Simulation summary

1. reaction in which F3Si–OCF2CF3 eliminates CF3COF: ωB97M-V (Psi4, def2-TZVPD) reaction energy -0.094 eV